First-principles data

compound & case & method & remark & segregation energy at the TiN fracture surface relative to substitutional solute in bulk RuAl (negative if favourable) [eV] \\
\hline
Ti substituting for Al at the RuAl(110)/N-terminated TiN(111) coincidence interface & one solute atom per 1.64 nm², matched at 13:21 surface cells, rotated by 11.3°, TiN strained by 1.7% and -1.2% & r2SCAN meta-GGA & not checked against measurements; an idealized interface, with no sites tried inside the TiN; the host has moments that may be an artifact; may not be fully relaxed & -0.29 \\